Simulation summary

Crystal & Case & Functional & Remark & Result \\
\hline
am-InGaZnO₄ & Ga atom (bonded to 5 O; to 6 O without the defect; 2.25 Å from the defect) at an O vacancy (charge 0; the missing O was bonded to 2 In, 1 Ga and 1 Zn; nearest metals In at 1.8 Å, Zn at 1.9 Å, Ga at 2.2 Å, In at 2.7 Å and Zn at 3.2 Å) & HSE06 on r²SCAN geometries & such values missed their lab check; a learned potential made the glass & ⁷¹Ga C_Q 20.6 MHz \\
amorphous In-Ga-Zn oxide (In:Ga:Zn = 1:2:1) & Ga atom (bonded to 5 O at 1.83 to 2.14 Å), defect-free, quenched sample 3 & r²SCAN with semicore states & such values missed their lab check; a learned potential made the glass & ⁷¹Ga C_Q -27.7 MHz \\
non-crystalline In–Ga–Zn oxide with [In]:[Ga]:[Zn] = 1:1:2 & Ga atom (bonded to 4 O at 1.82 to 1.86 Å), non-defective cell, melt-quench realization 1 & LAK on r²SCAN geometries & such values missed their lab check; a learned potential made the glass & ⁷¹Ga C_Q 11.3 MHz \\
amorphous oxide of In and Ga in the atomic ratio 1:1 & Ga atom (bonded to 4 O; 3.34 Å from the defect) at interstitial H (charge -1; as a hydroxyl; nearest metals Ga at 2.6 Å, In at 2.6 Å, In at 2.6 Å, In at 2.7 Å and In at 3.2 Å) & HSE06 on r²SCAN geometries & such values missed their lab check; a learned potential made the glass; it may ionize in a larger cell; metals trap two of the electrons, and in HSE06 such forms are almost never as stable as charge +1 & ⁷¹Ga C_Q -21.5 MHz \\
non-crystalline In–Ga–Zn oxide with [In]:[Ga]:[Zn] = 2:1:3 & Ga atom (bonded to 4 O; 3.55 Å from the defect) at an O vacancy holding two H (charge 0; as two H on metals; the missing O was bonded to 1 In and 2 Zn; nearest metals Zn at 2.2 Å, In at 2.2 Å, Zn at 2.4 Å, In at 2.9 Å and Zn at 3.2 Å) & r2SCAN & such values missed their lab check; a learned potential made the glass & ⁷¹Ga C_Q 15.5 MHz; η (EFG) 0.58 \\
amorphous Ga2O3 & Ga atom (bonded to 5 O; 3.26 Å from the defect) at interstitial H (charge +1; as a hydroxyl; nearest metals Ga at 2.3 Å, Ga at 2.4 Å, Ga at 2.4 Å, Ga at 2.8 Å and Ga at 3.0 Å) & HSE06 on r²SCAN geometries & such values missed their lab check; a learned potential made the glass & ⁷¹Ga C_Q -13.0 MHz \\
non-crystalline In–Ga–Zn oxide with [In]:[Ga]:[Zn] = 1:4:1 & Ga atom (with a share of the trapped electrons; neighbours O at 1.85, 1.85 and 1.97 Å; nearest metal Ga at 2.51 Å; 1.62 Å from the defect) at an O vacancy (charge 0; the missing O was bonded to 3 Ga; nearest metals Ga at 1.4 Å, Ga at 1.6 Å, Ga at 2.1 Å, Ga at 2.8 Å and Ga at 3.4 Å) & LAK on r²SCAN geometries & such values missed their lab check; a learned potential made the glass & ⁷¹Ga C_Q 26.5 MHz; η (EFG) 0.74 \\
non-crystalline In–Ga–Zn oxide with [In]:[Ga]:[Zn] = 1:3:2 & Ga atom (bonded to 4 O; 2.45 Å from the defect) at interstitial H (charge -1; as H on metal; nearest metals Ga at 1.6 Å, Ga at 2.5 Å, Zn at 2.8 Å, Zn at 2.9 Å and Zn at 3.4 Å) & HSE06 on r²SCAN geometries & such values missed their lab check; a learned potential made the glass; usually not the lowest form at this charge; includes a lasting rearrangement of the glass & ⁷¹Ga C_Q 14.2 MHz \\
amorphous In-Ga-Zn oxide (In:Ga:Zn = 2:2:1) & Ga atom (bonded to 4 O at 1.80 to 1.88 Å) (the lower in coupling of 2 such), defect-free, quenched sample 6 & HSE06 on r²SCAN geometries & such values missed their lab check; a learned potential made the glass & ⁷¹Ga C_Q 15.6 MHz \\
non-crystalline In–Ga–Zn oxide with [In]:[Ga]:[Zn] = 4:1:1 & Ga atom (neighbours O at 1.88, 1.91, 1.92 and 1.99 Å; H at 1.72 Å; nearest metal In at 3.05 Å; 1.72 Å from the defect) at an O vacancy holding two H (charge 0; as two H on metals; the missing O was bonded to 2 In, 1 Ga and 1 Zn; nearest metals Ga at 2.0 Å, In at 2.4 Å, Zn at 2.4 Å, In at 2.5 Å and In at 3.2 Å) & HSE06 on r²SCAN geometries & such values missed their lab check; a learned potential made the glass & ⁷¹Ga C_Q -11.4 MHz; η (EFG) 0.75 \\
non-crystalline In–Ga–Zn oxide with [In]:[Ga]:[Zn] = 3:1:2 & Ga atom (bonded to 4 O; 3.66 Å from the defect) at an O vacancy holding one H (charge +1; as H on metal; the missing O was bonded to 2 In and 2 Zn; nearest metals Zn at 1.8 Å, In at 2.1 Å, In at 2.5 Å, Zn at 2.6 Å and In at 3.1 Å) & HSE06 on r²SCAN geometries & such values missed their lab check; a learned potential made the glass & ⁷¹Ga C_Q -12.9 MHz \\
non-crystalline In–Ga–Zn oxide with [In]:[Ga]:[Zn] = 5:1:3 & Ga atom (bonded to 4 O; 2.76 Å from the defect) at interstitial H (charge +1; as a hydroxyl; nearest metals Zn at 2.4 Å, In at 2.7 Å, Ga at 2.8 Å, In at 2.8 Å and Zn at 3.0 Å) & HSE06 on r²SCAN geometries & such values missed their lab check; a learned potential made the glass & ⁷¹Ga C_Q 12.7 MHz \\
amorphous oxide of In and Ga in the atomic ratio 1:5 & Ga atom (bonded to 5 O; 2.27 Å from the defect) at interstitial H (charge -1; as a hydroxyl; nearest metals Ga at 2.3 Å, Ga at 2.4 Å, In at 2.6 Å, Ga at 2.8 Å and Ga at 3.0 Å) & r2SCAN & such values missed their lab check; a learned potential made the glass; metals trap two of the electrons, and in HSE06 such forms are almost never as stable as charge +1 & ⁷¹Ga C_Q -30.3 MHz; η (EFG) 0.75 \\
amorphous In-Ga oxide (In:Ga = 3:1) & Ga atom (bonded to 6 O; to 5 O without the defect; 2.59 Å from the defect) at an O vacancy holding two H (charge +2; as one H on metal and a hydroxyl; the missing O was bonded to 3 In; nearest metals In at 1.8 Å, In at 2.2 Å, In at 2.3 Å, In at 3.7 Å and In at 3.7 Å) & LAK on r²SCAN geometries & such values missed their lab check; a learned potential made the glass & ⁷¹Ga C_Q 17.5 MHz \\
non-crystalline In–Ga–Zn oxide with [In]:[Ga]:[Zn] = 2:1:1 & Ga atom (bonded to 4 O; 2.76 Å from the defect) at an O vacancy holding two H (charge 0; as two H on metals; the missing O was bonded to 1 In, 1 Ga and 1 Zn; nearest metals Zn at 1.5 Å, Ga at 2.0 Å, In at 2.2 Å, Ga at 2.8 Å and Zn at 3.7 Å) & HSE06 on r²SCAN geometries & such values missed their lab check; a learned potential made the glass & ⁷¹Ga C_Q 23.2 MHz \\
amorphous In-Ga-Zn oxide (In:Ga:Zn = 3:2:1) & Ga atom (bonded to 4 O at 1.82 to 1.88 Å), defect-free, quenched sample 1 & r2SCAN & such values missed their lab check; a learned potential made the glass & ⁷¹Ga C_Q -19.0 MHz; η (EFG) 0.23 \\